Calculated properties

vdW-DF3-opt1 run on orthorhombic Cs₃VO₂S₂ (Imm2, no. 44) finished: calculated band gap = 2.23 eV
v2-sregTM run on orthorhombic FeC₄O₄ (Ibam, no. 72) finished: calculated band gap = 2.22 eV
r2SCAN run on cubic Rb₂LiRhF₆ (Fm-3m, no. 225) finished: calculated band gap = 2.46 eV
PBEsol run on tetragonal BaCoS2 (P4/nmm) finished: calculated band gap = 0.00 eV